DFT results

Within HSE06 ΔSCF on r²SCAN+rVV10 geometries, a surface N atom (bonded to 2 H and Si, and to Hf of the adsorbate; 0.1 Å below the adsorbate-free surface's top heavy atom; one of 2 alike) beside the adsorbed product of the step N-H* + HfCl4 → N-HfCl3* + HCl on α-cristobalite SiO2(101) slab carrying 4.9 NH2 per nm² of surface (coverage = 0.61/nm2) (remark: its lab check passed, but had no case like this; one of several forms of this termination; the surface is metastable, as it has a lower form; the product may have lower forms) is found to have a N 1s binding energy (referenced to the vacuum level of the adsorbate-free surface, calibrated to one measured line) of 403.28 eV.